With r2SCAN meta-GGA, we obtain for K<sub>2</sub>SrOsO<sub>6</sub> (space group Fm-3m, #225) an energy of formation of -1.8 eV/atom.